Calculated properties

r²SCAN predicts that CdCl6CsY (space group P312) has a bulk modulus K of 15 GPa. Stillinger-Weber (force field) gives Cd6S2SeTe3 (space group Cm) a bulk modulus K of 49 GPa. MACE-MPA-0 (machine-learned potential) gives CoMn14Ru (space group P4/mmm) a bulk modulus K of 131 GPa. PET-OMat-S (machine-learned potential) predicts that BaGeLi2S3Se (space group Cm) has a bulk modulus K of 37 GPa.